Task: estimate the DFT (PBEsol) result for the (110) full-Heusler Mn2TiGe surface in Fm-3m (8.2 Å slab) (remark: doubtful).
Answer: surface energy γ 2.3 J m⁻²

Q: What does DFT (PBEsol) give for the calcium bismuth oxide CaBiO3 in R3?
A: The polycrystalline shear modulus in the Voigt-Reuss-Hill approximation is 43.19 GPa, the isotropic Young's modulus in the Voigt–Reuss–Hill (VRH) scheme is 113.0 GPa, the stiffness matrix element C11 is 175.2 GPa and the stiffness matrix element C12 is 94.36 GPa.

Q: What does HSE06 hybrid DFT give for Au substituting for Hg (site 3 of 3) in MgCd3Hg3S7 in Cm (11.1% Au)?
A: The calculated largest eigenvalue gap in the neighborhood of the Fermi level is 1.171 eV and the calculated energy gap between occupied and unoccupied states is 0.000 eV.

Task: estimate the DFT (PBEsol) result for a (001) thin film of intermetallic ScZr2Fe (thickness t ≈ 8 Å (ordered-cell indices), Co substitution at the outermost Fe sites).
Answer: average nearest-neighbor distance 2.467 angstrom, thickness d from the bottommost to the topmost atom 7.238 angstrom and substituent–host nearest-neighbor distance in the film 2.453 angstrom

Q: What does DFT (PBEsol) give for tin at the aluminum position (Sn_{Al}) in intermetallic Rh3Ga2Al2 in R-3m (on 1 of 8 sublattice sites)?
A: The substitutional energy is 1.2 eV.

Task: estimate the PBEsol+DMFT result for bismuth at the manganese position (Bi_{Mn}) (next to 6 Te and 1 Ti) in manganese titanium chromium telluride Mn2TiCrTe6 in R3 (on 1 of 8 sublattice sites).
Answer: maximum long-time d-shell magnetic moment in the paramagnetic phase 3.566 μ_B and maximum instantaneous local moment of a d shell 3.714 μ_B

Task: estimate the DFT (PBEsol) result for arsenic at the selenium position (As_{Se}) (site 2 of 2) in Pb3SSeTe in P3m1 (on 1 of 6 sublattice sites) (remark: doubtful).
Answer: substitutional energy 1.5 eV

Q: What does DFT (PBEsol) give for ZnCd5S4TeSe in Pm?
A: The average volume per atom is 26 A^3/atom.